Calculated properties

The reaction AsH3(g) + Cl* → AsH2* + HCl(g) (exchange with a surface group; the two bonds swap partners) at a surface Si atom on Cl-covered Si(001)-2×1 (2.36 nm² cell) was studied in transition-state theory on HSE06-D3(BJ)//r2SCAN+rVV10 with a CCSD(T) cluster correction (remark: not checked against measurements), where its log10 of the reaction rate per free site (s⁻¹) from the gas phase at 1 Torr and 400 °C equals -6.2, its log10 of the reaction rate per free site (s⁻¹) from the gas phase at 1 Torr and 600 °C equals -4.1, its log10 of the reaction rate per free site (s⁻¹) from the gas phase at 1 Torr and 800 °C equals -2.7 and its log10 of the reaction rate per free site (s⁻¹) from the gas phase at 1 Torr and 1000 °C equals -1.7.